First-principles data

We ran Boltzmann equation in r2SCAN+U, with Au's mass set to 107.9 on CoAuO2 (R-3m, No. 166) (temperature: 300, mass of: Au, mass: 107.9) and found that its fraction of κL due to wave-like tunneling at 300 K from the r2SCAN+U Boltzmann transport equation with one element's atomic mass altered is 0.09 %, its four-phonon scattering fraction for heat-carrying phonons at 300 K (BTE, r2SCAN+U, one element's mass changed) is 9.2 %, its phonon mean free path at 50% cumulative lattice thermal conductivity at 300 K (BTE, r2SCAN+U, one element's mass changed) is 93.6 nm, its r²SCAN+U phonon BTE thermal conductivity in the a direction at 300 K with a modified mass for one atomic species is 88.75 W/(m·K), its lattice thermal conductivity along the b axis at 300 K (BTE, r2SCAN+U) with the atomic mass of one element modified is 88.75 W/(m·K) and its κph ∥ c (300 K, phonon BTE, r2SCAN+U, mass of one atomic species changed) is 59.17 W/(m·K). When BeCo2O4 (Fd-3m) (temperature: 300, mass of: Be, mass: 1.0) is calculated with Boltzmann equation in r2SCAN+U, with Be's mass set to 1, the fraction of κL due to wave-like tunneling at 300 K from the r2SCAN+U Boltzmann transport equation with one element's atomic mass altered is 0.20 %, the four-phonon scattering fraction for heat-carrying phonons at 300 K (BTE, r2SCAN+U, one element's mass changed) is 1.2 %, the phonon mean free path at 50% cumulative lattice thermal conductivity at 300 K (BTE, r2SCAN+U, one element's mass changed) is 395.3 nm, the r²SCAN+U phonon BTE thermal conductivity in the a direction at 300 K with a modified mass for one atomic species is 170.12 W/(m·K), the lattice thermal conductivity along the b axis at 300 K (BTE, r2SCAN+U) with the atomic mass of one element modified is 170.12 W/(m·K) and the κph ∥ c (300 K, phonon BTE, r2SCAN+U, mass of one atomic species changed) is 170.12 W/(m·K).